formula, symmetry, system, method, volume [Å³ per atom]
FrKI2, R-3m, -1.5% biaxial strain in the (0001) plane, PET-MAD-S 1.6 (machine-learned potential), 53
Al2 B2 La1, "P-3m1, no. 164", -, PET-MAD-S 1.6 (machine-learned potential), 16
Sn4STe3, R-3m, +1% uniaxial strain along [11-20], r²SCAN, 30
Mg3ZnO4, P3m1, -, PET-OMAD-S (machine-learned potential), 12
Se1 Te2, "P1, no. 1", -, LDA, 29
N3 Y1 Zr2, "I4/mmm, no. 139", -1% isotropic strain within the (001) plane, MS-B86bl, 13
B1 Ga1 P2, "R3m, no. 160", +0.5% isotropic strain within the (10-10) plane, LDA, 15
CaSnTe2, P4/mmm, -4.5% biaxial strain in the (001) plane, LDA, 28